Simulation summary

Pb₄CdF₁₀ (space group R3̄m)
functional: DFT (r2SCAN)
ab-plane effective electron mass: 0.89 m_0

Ca₂YCu₉ (space group P6₃/mmc)
functional: DFT (r2SCAN)
volume: 15.7 Å³/atom

Ba₅OS₄ (space group I4)
functional: r²SCAN+rVV10
K/G: 1.75
longitudinal sound velocity vL: 4.20 km/s
shear sound velocity: 2.39 km/s
mean sound speed: 2.66 km/s
Debye temperature: 253 K
κL,min: 0.51 W m⁻¹ K⁻¹

CaNpP₂ (space group R3̄m)
functional: DFT (r2SCAN)
Np-site μ_spin magnitude (incl. SOC): 2.97 μ_B
P-site μ_spin magnitude (incl. SOC): 0.14 μ_B

C₇H₈N₆O₂S (space group P1̄)
functional: r²SCAN+rVV10 shifted to the HSE06 gap
static refractive index n(0): 1.83
electronic dielectric constant: 3.34
index of refraction at 589 nm: 1.89
birefringence in the long-wavelength limit: 0.294
optical birefringence at 589 nm: 0.336
Abbe number Vd: 16

LaMnGe₃ (space group P6₃/mmc)
functional: DFT (r2SCAN)
density of states at the Fermi energy: 0.42 per eV per atom

NiPtF₆ (space group Fm3̄m)
functional: r²SCAN+U
largest sphere-integrated spin magnetic moment: 1.74 μ_B

LaCrSe3 (space group Pnma)
functional: DFT (r2SCAN)
C11: 98.3 GPa
C12: 51.3 GPa
C13: 60.2 GPa
C22: 143 GPa
C23: 43.2 GPa
C33: 131 GPa